{"compound": "calcium gallium telluride (CaGa₂Te₄)", "space_group": "No. 82", "method": "r2SCAN+rVV10 shifted to the HSE06 gap", "ordinary-ray index of refraction at a wavelength of 589 nm": 3.19, "RI at 589 nm (along c)": 2.90}
{"compound": "yttrium copper tungsten oxide (Y₅CuW₈O₃₂)", "space_group": "No. 5", "method": "r2SCAN shifted to the HSE06 gap", "index of refraction at 44° to the a-axis for a wavelength of 589 nm": 2.27, "n_b(589 nm)": 2.28, "refractive index at 589 nm at 23° to the c axis": 2.41}